DFT results

With PBEsol, we obtain for an In-for-Ca substitution (In_Ca) in SrCaF4 (R-3m) (-1.5% equibiaxial strain in (0001) ∥ cubic {111}, replacing 1 in every 4) a total magnetic moment per cell of 1 μ_B and a maximum spin magnetic moment on a single atom of 0.276 μ_B.
With PBE, we obtain for Ag4GeCS6 (Cm) (remark: doubtful: the cell and its end members may not have kept one structure) a ΔH_mix relative to Ag2GeS3 (Cmc21) and Ag2CS3 (Cmc21) of 30.51 meV atom⁻¹.
With PBE, we obtain for a (11-20) film of CoPt (about 8 Å thick ({110} on the underlying cubic axes), with Ni for the outermost Co) a vacuum work function of 4.89 eV.
Calculations on a (11-20)-oriented wurtzite GaAs surface (8.0 Å thin film) with HSE06 yield a calculated minimum direct energy gap of 2.305 eV. In the lab, bulk GaAs (sphalerite, F-43m) shows a band gap of 1.42 eV (298 K).